First-principles data

r²SCAN (VASP) run on O2 on a monolayer of Rh on Ru(0001), with oxygen at 3/4 ML finished: activation energy for O2 dissociation = 1.33 eV, dissociative chemisorption energy ΔE_diss of O2 = -0.73 eV, surface work function (WF) before interaction with the incident O2 = 6.37 eV
r²SCAN (VASP) run on O2 on O-precovered Os(0001) (θ_O = 3/8 ML, O away from the pair) finished: activation energy for O2 dissociation = 0.00 eV, dissociative chemisorption energy ΔE_diss of O2 = -3.82 eV, surface work function (WF) before interaction with the incident O2 = 5.49 eV
the mean of r²SCAN and BEEF-vdW run on O2 on strained Rh(111) (ε = -2%) with 1/4 ML O* finished: activation energy for O2 dissociation = 0.00 eV, dissociative chemisorption energy ΔE_diss of O2 = -2.48 eV, surface work function (WF) before interaction with the incident O2 = 5.95 eV
BEEF-vdW (Quantum ESPRESSO, free layers: 2, k points: 12, layers: 4) run on O2 on the clean (110) surface of niobium finished: activation energy for O2 dissociation = 0.00 eV, dissociative chemisorption energy ΔE_diss of O2 = -9.37 eV, surface work function (WF) before interaction with the incident O2 = 4.69 eV
r²SCAN (our DFT code, free layers: 2, k points: 12, layers: 6) run on O2 on Ru(0001) at +2% strain, with oxygen at 1/2 ML finished: activation energy for O2 dissociation = 0.00 eV, dissociative chemisorption energy ΔE_diss of O2 = -4.04 eV, surface work function (WF) before interaction with the incident O2 = 5.77 eV
BEEF-vdW (Quantum ESPRESSO) run on O2 on Pt(111) at +2% strain, with oxygen at 3/8 ML, away from the pair finished: activation energy for O2 dissociation = 0.22 eV, dissociative chemisorption energy ΔE_diss of O2 = -0.92 eV, surface work function (WF) before interaction with the incident O2 = 6.23 eV
r²SCAN (VASP) run on O2 on Ta(110) with 3/8 ML of preadsorbed O next to the pair finished: activation energy for O2 dissociation = 0.00 eV, dissociative chemisorption energy ΔE_diss of O2 = -10.01 eV, surface work function (WF) before interaction with the incident O2 = 4.56 eV
BEEF-vdW (VASP, free layers: 2, k points: 12, layers: 4) run on O2 on Mo(110), bare finished: activation energy for O2 dissociation = 0.00 eV, dissociative chemisorption energy ΔE_diss of O2 = -7.78 eV, surface work function (WF) before interaction with the incident O2 = 4.77 eV